Calculations on the reaction Ru(Me-amd)* → Ru(CH3NC(CH3)NCH2)* + H* on Ru(10-15) (Me-amd: N,N'-dimethylacetamidinate) with r2SCAN+rVV10//rev-vdW-DF2 (remark: this method puts whole depositions too far uphill) yield a ΔE<sub>r</sub> (each adsorbed species calculated separately) of -0.31 eV.

Calculations on the step in which adsorbed MoO<sub>2</sub>I<sub>2</sub> and adsorbed Al react to give adsorbed MoO<sub>2</sub>I and adsorbed AlI on Mo(110) with r2SCAN+rVV10//rev-vdW-DF2 (remark: this method puts whole depositions too far uphill; a bond is so stretched that an adsorbate may be little more than its pieces) yield a ΔE<sub>r</sub> (each adsorbed species calculated separately) of 0.23 eV.